AuSrBa4 in P2_1/m by DFT (r2SCAN) => net spin magnetic moment including spin–orbit interaction 0.64 μB per formula unit
Sc6Ni2Al in Immm by DFT (r2SCAN) => 3d orbital population per Sc atom (occupied states) 1.8, occupied Sc 3d band center relative to the Fermi level -1.41 eV, 3d orbital population per Ni atom (occupied states) 8.9, occupied Ni 3d band center relative to the Fermi level -2.33 eV, 3p orbital population per Al atom (occupied states) 2.9, occupied Al 3p band center relative to the Fermi level -1.91 eV
TbSmNBr3 in C2/m by r2SCAN+rVV10 shifted to the HSE06 gap (remark: 4f levels left out) => direct absorption edge (α = 1 μm⁻¹) 3.32 eV, calculated absorption onset relative to the band gap 0.60 eV, direct absorption edge (α = 10 μm⁻¹) 4.79 eV, optical absorption coefficient for vertical transitions at a wavelength of 589 nm 0.00 per μm, ideal solar cell efficiency η (thickness L = 0.5 μm, direct absorption) 1.5 %
Sr4Cu3Au in Pmm2 by DFT (r2SCAN) => ⟨q_Bader⟩(Sr) 1.25 e, ⟨q_Bader⟩(Cu) -1.13 e, ⟨q_Bader⟩(Au) -1.60 e